Calculated properties

- *CHCOH → *CCOH + *H over Ru(10$\bar{1}$1): r2SCAN+rVV10//rev-vdW-DF2 (remark: the same calculation in rev-vdW-DF2 missed its lab check) activation barrier relative to the adsorbed reactant 0.63 eV, transition-state energy relative to the gas-phase reactant -3.62 eV
- the reaction MoCl5* → MoCl4* + Cl* on Mo(110) precovered with 7.1 CH3 per nm², 1.12 nm² cell: rev-vdW-DF2 (remark: this method missed its lab check on clean surfaces' barriers; the layer rearranges into a higher form than its reference, and a lower one may exist) activation barrier relative to the adsorbed reactant 0.43 eV, transition-state energy relative to the gas-phase reactant -1.67 eV